Calculated properties

- HoMnO<sub>3</sub> (space group P6<sub>3</sub>cm): r²SCAN+U mean net atomic charge of Ho from Bader analysis 2.20 e, mean net atomic charge of Mn from Bader analysis 1.79 e, mean net atomic charge of O from Bader analysis -1.33 e
- K<sub>3</sub>V(PO<sub>4</sub>)<sub>2</sub> (space group P-3m1): r²SCAN+U mean net atomic charge of K from Bader analysis 0.87 e, mean net atomic charge of V from Bader analysis 2.08 e, mean net atomic charge of P from Bader analysis 3.87 e, mean net atomic charge of O from Bader analysis -1.55 e
- PrNpO<sub>2</sub>I<sub>2</sub> (space group P4mm): r²SCAN+rVV10 mean net atomic charge of Pr from Bader analysis 2.11 e, mean net atomic charge of Np from Bader analysis 2.03 e, mean net atomic charge of O from Bader analysis -1.37 e, mean net atomic charge of I from Bader analysis -0.70 e
- CaCu<sub>3</sub>(P<sub>2</sub>O<sub>7</sub>)<sub>2</sub> (space group P2<sub>1</sub>/c): r²SCAN+U mean net atomic charge of Ca from Bader analysis 1.71 e, mean net atomic charge of Cu from Bader analysis 1.36 e, mean net atomic charge of P from Bader analysis 3.88 e, mean net atomic charge of O from Bader analysis -1.52 e
- In<sub>2</sub>AlF<sub>5</sub> (space group P4/mmm): r²SCAN mean net atomic charge of In from Bader analysis 0.94 e, mean net atomic charge of Al from Bader analysis 2.64 e, mean net atomic charge of F from Bader analysis -0.90 e
- FeGe (space group C2/m): r²SCAN mean net atomic charge of Fe from Bader analysis 0.19 e, mean net atomic charge of Ge from Bader analysis -0.19 e
- La<sub>4</sub>InGe<sub>2</sub> (space group I-42d): r²SCAN mean net atomic charge of La from Bader analysis 1.32 e, mean net atomic charge of In from Bader analysis -1.59 e, mean net atomic charge of Ge from Bader analysis -1.84 e
- K<sub>5</sub>AgBi<sub>2</sub> (space group R-3m): r²SCAN+rVV10 mean net atomic charge of K from Bader analysis 0.72 e, mean net atomic charge of Ag from Bader analysis -0.56 e, mean net atomic charge of Bi from Bader analysis -1.52 e
- Y5Zn2Te (space group I4/mcm): r²SCAN mean net atomic charge of Y from Bader analysis 1.25 e, mean net atomic charge of Zn from Bader analysis -2.09 e, mean net atomic charge of Te from Bader analysis -1.81 e
- YFeB<sub>4</sub> (space group Pbam): r²SCAN mean net atomic charge of Y from Bader analysis 1.78 e, mean net atomic charge of Fe from Bader analysis 0.47 e, mean net atomic charge of B from Bader analysis -0.56 e
- Hf<sub>3</sub>NiZn<sub>2</sub>Al<sub>3</sub> (space group P-62m): r²SCAN mean net atomic charge of Hf from Bader analysis 1.41 e, mean net atomic charge of Ni from Bader analysis -3.04 e, mean net atomic charge of Zn from Bader analysis -2.14 e, mean net atomic charge of Al from Bader analysis 1.03 e
- LaY3Al4O12 (space group R32): r²SCAN mean net atomic charge of La from Bader analysis 2.13 e, mean net atomic charge of Y from Bader analysis 2.24 e, mean net atomic charge of Al from Bader analysis 2.59 e, mean net atomic charge of O from Bader analysis -1.60 e